First-principles data

| crystal | symmetry | method | result |
|---|---|---|---|
| MnV(PO4)2 | P21/m | r²SCAN+U | compression modulus 53 GPa |
| CaYCuTe3 | P21/m | r²SCAN+rVV10 | shear modulus G 18.9 GPa; Young's modulus E 49.3 GPa; Poisson ratio (ν) 0.30; calculated density 5.49 g/cm³; bulk modulus (K) 41.4 GPa; universal elastic anisotropy index 2.0 |
| FrU(PO$_4$)$_2$ | #164 | r²SCAN+U | μ$_{0M}$ 0.050 T |
| Co2Rh4Ir5 | C2/m | DFT-r2SCAN | average volume per atom 14 Å3/atom |
| CeB2O4Cl | P-1 | r²SCAN+U | net magnetic moment μ 0.1 μB/atom |
| SrLa2Bi2 | P4/mbm | r²SCAN+rVV10 | 6p-projected electron count per Bi site in the occupied bands 3.9; E$_F$-referenced center of mass of the occupied Bi 6p partial DOS -2.29 eV |
| C$_{10}$H$_{13}$BrN$_2$O$_4$ | #4 | r²SCAN+rVV10 | m$_e$*[010] 5.6 m0; effective electron mass in the a direction 12 m0 |
| Pd4PtAu7 | P-3m1 | DFT-r2SCAN | average volume per atom 16 Å3/atom |
| Sr$_6$Au$_2$Ga | #69 | r²SCAN+rVV10 | EFG V$_{zz}$ (Ga) 1.10 ×10²¹ V/m²; electric field gradient asymmetry η at the gallium nucleus 0.40; Ga NQCC (absolute value) 4.55 MHz; frequency of the uppermost Ga NQR line 2.34 MHz |
| Cu$_6$Au$_2$Zn | #12 | DFT-r2SCAN | ħω_p 6.53 eV; √⟨v_F²⟩ 9.08 ×10⁵ m/s; figure of merit ρ$_{0λ}$ 10.9 ×10⁻¹⁶ Ω m²; lowest free-carrier plasma energy 6.10 eV; largest principal plasma frequency 7.20 eV; ρλ product along the best axis 8.95 ×10⁻¹⁶ Ω m² |
| Fe$_2$MnGa | #139 | DFT-r2SCAN | small-sphere absorption in water over the 400–700 nm range 13 μm²/μm³; small-sphere absorption in water over the 700–1350 nm range 4.3 μm²/μm³ |
| Na$_4$Y$_3$MnS$_8$ | #166 | DFT-r2SCAN | μ$_{0M}$ 0.13 T; electron spin polarisation at ε$_F$ 100 % |
| Sr$_8$Rh$_3$TaO$_{16}$ | #82 | DFT-HSE06 | size of the largest magnetic moment inside any rhodium atomic sphere 0.56 Bohr magnetons; size of the largest magnetic moment inside any oxygen atomic sphere 0.10 Bohr magnetons |
| CuInCr4Se8 | F-43m | DFT-r2SCAN | N$_v$ at 300 K 1.9e+20 per cm³; E(VB) − E(VB−1) in the spin channel of the valence-band maximum 0.00 eV; energy distance to the opposite-spin VBM 0.06 eV |
| Ag$_2$SbF$_8$ | #12 | r²SCAN+rVV10 | net magnetic moment μ 0.1 μB/atom |
| AcSbO2Se | Cmcm | DFT-r2SCAN | calculated smallest direct gap including spin–orbit coupling (SOC) 2.65 eV |
| monoclinic Sc3AuN | C2/c, monoclinic | DFT-r2SCAN | small-sphere absorption in water over the 400–700 nm range 16 μm²/μm³; small-sphere absorption in water over the 700–1350 nm range 7.6 μm²/μm³ |
| VCrCoSi | #216 | DFT-r2SCAN | spectral position of the reflectivity minimum 600 nm; reflectivity at the dip wavelength 49 % |
| CsPuVCl$_6$ | #149 | r²SCAN+U+rVV10 | m(Pu) 4.69 Bohr magnetons; m(V) -2.49 Bohr magnetons |
| C6H12MnO14P2 | P-1 | r²SCAN+U+rVV10 | shortest H–O distance 0.97 Å; shortest H–C distance 1.08 Å; shortest C–O distance 1.24 Å; minimum C–C interatomic distance 1.33 Å; shortest P–O distance 1.48 Å; shortest Mn–O distance 2.10 Å |
| GdPuMn$_2$As$_2$O$_2$ | #99 | DFT-r2SCAN | solar absorptance α$_s$ (opaque) 67 %; daylight transmission at 10 nm thickness 42 %; average interband dielectric loss factor ε″ over the 800–2500 nm band 3.7 |
| CaAg$_5$Al$_7$ | #44 | DFT-r2SCAN | imaginary part of the interband dielectric function at 0.5 eV 70; imaginary part of the interband dielectric function at 0.75 eV 52; imaginary part of the interband dielectric function at 1 eV 46; imaginary part of the interband dielectric function at 1.25 eV 37; imaginary part of the interband dielectric function at 1.5 eV 36; imaginary part of the interband dielectric function at 2 eV 32 |
| La$_5$PdIn$_2$ | #55 | DFT-r2SCAN | average QTAIM atomic volume of La 28.0 Å3; average QTAIM atomic volume of Pd 34.2 Å3; average QTAIM atomic volume of In 40.9 Å3 |
| YAg$_2$ScO$_4$ | #164 | DFT-r2SCAN | C11 187 GPa; C12 67.4 GPa; C13 82.5 GPa; C33 305 GPa; C44 9.8 GPa; C14 -0.8 GPa |